Simulation summary

## (210) antiperovskite Ca₃SnO surface, Ca₂O-terminated, with CaSn beneath, from the bulk band edges
HSE06 results
electron affinity: 2.18 eV

## SnSbBS4 (P21), (100) surface, ending in half a plane of S over B, from the bulk band edges
HSE06 results
electron affinity: 3.85 eV

## (001) PbCl2-type barium bromide chloride surface (Pnma, #62), Cl-terminated, with Ba beneath, from the bulk band edges
HSE06 results
electron affinity: 0.96 eV

## (100) C₄H₆AgN₃ surface (I-42d, #122), terminated by 2 H, with NH₂ (out of C₂NH₂), 2 C, 2 C (out of C₂NH₂) and 2 H beneath, from the bulk band edges
r2SCAN+rVV10 results
electron affinity: 2.49 eV

## LuCuO2 (R-3m), (01-12) surface, ending in O over LuCu, from the bulk band edges
HSE06 results
electron affinity: 1.63 eV

## (010) C₇H₉Cl₄Hg₂NO surface (P-1, #2), Hg-terminated, with Cl beneath, from the bulk band edges
r2SCAN+rVV10 results
electron affinity: 4.15 eV

## (101) chalcopyrite silver thiogallate surface, S-terminated, with Ga beneath, from the bulk band edges
r2SCAN results
electron affinity: 4.56 eV

## Ag2CdGeTe4 (I-4), (112) surface, ending in Te over Ag2CdGe, from the bulk band edges
HSE06 results
electron affinity: 5.31 eV

## KGaBr4 (R3c), (11-20) surface, ending in half a plane of Br over half a plane of Br and K, from the bulk band edges
HSE06 results
electron affinity: 2.97 eV

## (100) Mg₂Ta₂O₇ surface (P-1, #2), Mg-terminated, with O beneath, from the bulk band edges
HSE06 results
electron affinity: 2.29 eV

## (011) Ba₆Mg₇F₂₆ surface (Immm, #71), terminated by Ba (out of BaF₂), with 2 F beneath, from the bulk band edges
HSE06 results
electron affinity: -0.39 eV

## Sr3CaCu4O8 (Pmmm), (001) surface, ending in CuO over SrO, CuO, SrO, CuO and CaO, from the bulk band edges
r2SCAN results
electron affinity: 5.92 eV

## (10-14) 15R-zinc sulphide surface (R3m, #160), Zn-terminated, with Zn and S beneath, from the bulk band edges
HSE06 results
electron affinity: 2.80 eV
experiment: ZnS (zincblende, F-43m): electron affinity 3.9 eV

## RuMo2S4 (P-1), (100) surface, ending in S over MoS, from the bulk band edges
HSE06 results
electron affinity: 4.41 eV

## LiInNb3Cl9 (P-1), (100) surface, ending in Li over In, from the bulk band edges
r2SCAN results
electron affinity: 4.02 eV

## (001) C₁₀H₈Br₄CdN₂ surface (P2₁/c, #14), H-terminated, with H beneath, from the bulk band edges
r2SCAN+rVV10 results
electron affinity: 2.65 eV